* Fe₂Ir(101) (I4/mmm, tetragonal): r2SCAN surface energy 2.7 J/m²
* Zn₂SiO₅(110) (Imm2, orthorhombic): r2SCAN surface energy 1.1 J/m²
* SrIrIn2 (Cmcm), (001) surface: r2SCAN surface energy 0.9 J/m²
* Zr₃Cu₂O(211) (P4₁32, cubic): r2SCAN+rVV10 surface energy 1.9 J/m²
* hexagonal ZrO(112̄0): r2SCAN surface energy 1.8 J/m²
* CuGe₂As₃(133̄) (Cc, monoclinic): PBEsol surface energy 0.7 J/m²
* Hg₂SnSiAs₄(103) (I4̄, tetragonal): r2SCAN+rVV10 surface energy 0.7 J/m²
* HfZr₇(103) (Immm, orthorhombic): r2SCAN surface energy 1.8 J/m²
* Ba3Ti3O8 (C2/m), (010) surface: r2SCAN surface energy 1.0 J/m²
* In₂TeO₆(033̄2) (P321, trigonal): r2SCAN surface energy 1.4 J/m²
* TiWRe(131) (Cmcm, orthorhombic): r2SCAN surface energy 3.2 J/m²
* Ca2MgWO6 (P21/c), (111) surface: r2SCAN+rVV10 surface energy 1.5 J/m²
* TcFe₆Ge(010) (Cmmm, orthorhombic): r2SCAN surface energy 2.2 J/m²
* Ti₅VC₃(132) (C2/m, monoclinic): r2SCAN surface energy 2.1 J/m²
* V4AlC3 MAX phase (P63/mmc), (0001) surface: r2SCAN surface energy 2.4 J/m²
* Ti₂Si₃(113) (Fmmm, orthorhombic): r2SCAN surface energy 1.5 J/m²